Computed values

ordered Hf0.5Ti0.5Si [No. 5] by HSE06 => B0 159 GPa